{"compound": "Np2Ba3O4N3", "space_group": "P-1", "method": "DFT-r2SCAN", "average volume per atom [Å3/atom]": 17.5}
{"compound": "Sb3Te", "space_group": "Cmcm", "method": "r2SCAN+rVV10", "lowest plasmon energy ħω_pl [eV]": 15.96}
{"compound": "Sb55Te45 glass", "method": "r2SCAN with HSE06's shift", "remark": "a learned potential made the glass; this method failed a lab check: Tauc gap, between like materials", "calculated Tauc bandgap Eg [eV]": 0.404}
{"compound": "Sr2NiIr3Si4", "space_group": "P-4m2", "method": "DFT-r2SCAN", "modulus of rigidity [GPa]": 42.6, "Young's modulus [GPa]": 116, "Poisson ratio": 0.36, "incompressibility K [GPa]": 133, "elastic anisotropy (universal index)": 0.91}
{"compound": "IrLaBa2O6", "space_group": "R-3", "method": "DFT-r2SCAN", "spin wave stiffness parameter Dsw [meV Å²]": 376, "Aex [pJ/m]": 1.9}
{"compound": "LuN", "space_group": "Fm-3m", "method": "HSE06+SOC", "Seebeck coefficient S of the undoped material at 600 K [μV K⁻¹]": -321, "Seebeck coefficient S of the undoped material at 900 K [μV K⁻¹]": -228}
{"compound": "Bi2PdRuZr2", "space_group": "I-42d", "method": "DFT-r2SCAN", "hole-polaron mass m_pol [m_0]": 0.61}
{"compound": "Fe2PtAu", "space_group": "Pmmm", "method": "DFT-r2SCAN", "main component Vzz of the EFG tensor at Pt [×10²¹ V/m²]": -3.80, "η of the EFG at Pt": 0.97, "main component Vzz of the EFG tensor at Au [×10²¹ V/m²]": -8.26, "η of the EFG at Au": 0.51}
{"compound": "PtP2O7", "space_group": "P21/c", "method": "DFT-r2SCAN", "electron effective mass including polaronic renormalisation [m_0]": 1.4, "hole-polaron mass m_pol [m_0]": 3.5}
{"compound": "Sb24Se76 glass", "method": "r2SCAN+rVV10", "mean number of nearest neighbours": 2.260}
{"compound": "Sn4AuIr3La2", "space_group": "P-4m2", "system": "197Au Mössbauer spectrum", "method": "DFT-r2SCAN", "gold quadrupole splitting Δ [mm/s]": 0.68, "main component Vzz of the EFG tensor at Au [×10²¹ V/m²]": 6.43, "η of the EFG at Au": 0.00}
{"compound": "GeO2", "space_group": "Ama2", "system": "at 300 K", "method": "DFT-r2SCAN", "percentage contribution of four-phonon processes to the scattering of heat-carrying phonons": 10, "percentage of lattice thermal conductivity from wave-like tunnelling": 3}
{"compound": "CuBaSF", "space_group": "P4/nmm", "system": "Mn_Cu defect, in the growth that favours it most", "method": "r2SCAN with HSE06 band edges", "E_form at the VBM (q = +1) [eV]": -0.30}
{"compound": "SnBiBS4", "space_group": "P21", "method": "r2SCAN+rVV10", "rms displacement of B along the a axis at 298 K [Å]": 0.120, "rms vibrational amplitude of B in the b direction at 298 K [Å]": 0.108, "rms vibrational amplitude of boron in the c direction at 298 K [Å]": 0.123, "rms displacement of S along the a axis at 298 K [Å]": 0.121, "rms vibrational amplitude of S in the b direction at 298 K [Å]": 0.127, "rms vibrational amplitude of sulfur in the c direction at 298 K [Å]": 0.141}
{"compound": "Ga2Au2AgCu2", "space_group": "C2/m", "system": "197Au Mössbauer spectrum", "method": "DFT-r2SCAN", "gold quadrupole splitting Δ [mm/s]": 0.98, "main component Vzz of the EFG tensor at Au [×10²¹ V/m²]": 8.22, "η of the EFG at Au": 0.90}
{"compound": "diamond cubic Si", "system": "Mn_i defect, in the growth that favours it most", "method": "r2SCAN with HSE06 band edges", "E_form at the VBM (q = +2) [eV]": 1.38}
{"compound": "AuCe3S6", "space_group": "Cmc21", "method": "DFT-r2SCAN", "main component Vzz of the EFG tensor at Au [×10²¹ V/m²]": -10.2, "η of the EFG at Au": 0.39, "Au quadrupolar coupling magnitude [MHz]": 135, "highest Au NQR frequency [MHz]": 69.3}
{"compound": "VSbO5", "space_group": "C2/c", "system": "at 600 K", "method": "DFT-r2SCAN", "κph ∥ a [W/mK]": 2.3, "LTC along the b-axis [W/mK]": 1.8, "phonon thermal conductivity parallel to c [W/mK]": 2.8}
{"compound": "Cs2GeSe4", "space_group": "C2/m", "method": "r2SCAN+SOC", "Seebeck coefficient S of the undoped material at 900 K [μV K⁻¹]": 259}
{"compound": "AuCuSc4C2", "space_group": "P-6m2", "method": "DFT-r2SCAN", "Au quadrupolar coupling magnitude [MHz]": 181, "highest Au NQR frequency [MHz]": 90.6}
{"compound": "P63/mmc AuSn(10-11) on F-43m InSb(100)", "method": "r2SCAN+rVV10", "remark": "this method failed a lab check: work of separation", "work of separation [J m-2]": 1.04}
{"compound": "PtNi2Co", "space_group": "Cm", "method": "DFT-r2SCAN", "main component Vzz of the EFG tensor at Co [×10²¹ V/m²]": 2.23, "η of the EFG at Co": 0.27, "Co quadrupolar coupling magnitude [MHz]": 22.7, "highest Co NQR frequency [MHz]": 4.83, "main component Vzz of the EFG tensor at Pt [×10²¹ V/m²]": -7.75, "η of the EFG at Pt": 0.39}
{"compound": "gamma′-GaSe", "space_group": "R-3m", "method": "r2SCAN+SOC", "undoped electrical conductivity over relaxation time along the a axis at 600 K [×10¹⁸ per Ω m s]": 9.8e-06, "σcc/τ at zero doping and T = 600 K [×10¹⁸ per Ω m s]": 1.8e-05}
{"compound": "monoclinic ZrO2", "space_group": "P21/c", "system": "Cl on O's site next to Sr on Zr's site", "method": "DFT-r2SCAN", "remark": "the host may rearrange around Cl_O(+3); the host may rearrange around Sr_Zr(0)", "complex binding energy ((Cl_O–Sr_Zr)••• from Cl_O••• + Sr_Zr×, energy released on pairing) [eV]": 1.14}